{"formula": "rhombohedral SbRhF₆", "sg": "#148", "xc": "r2SCAN0+SOC", "calculated smallest direct gap [eV]": 4.723}
{"formula": "tetragonal BaScSiF", "sg": "#129", "case": "biaxial ε_∥ = -0.75%, (100) plane", "xc": "HSE", "calculated smallest direct gap [eV]": 1.420, "energy relative to the unstrained cell [meV/atom]": 0.800, "mean in-plane stress, positive in tension [GPa]": -0.683}
{"formula": "wolframite InTaO₄", "sg": "#13", "case": "sheared by +4.5% between the [100] and [010] axes", "xc": "AM05", "calculated smallest direct gap [eV]": 3.641}
{"formula": "trigonal YScInN₃", "sg": "#156", "case": "-2.25% biaxial (101̄0) strain at constant perpendicular cell length", "xc": "DFT-LDA", "calculated smallest direct gap [eV]": 1.830}